Calculated properties

At the r2SCAN+rVV10 level, the reaction O-H* + SiMe3(OMe) + H2O → O-SiMe3* + MeOH + H2O (first ligand exchange) on α-cristobalite SiO2(101) with 4.9 single silanols per nm² (1.63 nm² cell) shows a distance between H and O at the transition state, the shorter of two bonds the reaction forms of 1.00 Å, a TS bond distance H-O, longer of the two bonds formed in the reaction of 1.00 Å, a R(Si-O) in the transition-state geometry, new bond of 1.89 Å, a R(O-H) in the transition-state geometry, shorter of the two bonds broken of 1.59 Å, a TS bond length of the longer of the two O–H bonds that are cleaved of 1.64 Å and a TS bond length of the Si–O bond that is cleaved of 1.97 Å.